Simulation summary

| crystal | case | functional | remark | segregation energy at the preferred site with respect to the substitutional position in bulk Mo (negative = exothermic) [eV] |
|---|---|---|---|---|
| Ag at the Σ3 (110) twist grain boundary in bcc Mo | one solute atom per 0.84 nm² | RPBE | the same calculation in r2SCAN missed its lab check | -0.29 |